DFT results

Pt-Cd compound Pt3Cd7 [I4/mmm, no. 139] / DFT (r2SCAN) / magnetization M 0.00 μB per atom